Simulation summary

monoclinic ordered CuTlSi0.5Ge0.5Se4 (space group C2, monoclinic) by SevenNet-0+D3(BJ) (machine-learned potential) → lowest optical phonon frequency at Γ (imaginary shown as negative) 31.23 cm^-1
cadmium bromide (CdBr2), 2D form, uniaxially strained in-plane by -1%, normal to a shortest lattice vector by MACE-MPA-0+D3(BJ) (machine-learned potential) → lowest optical phonon frequency at Γ (imaginary shown as negative) 63.36 cm^-1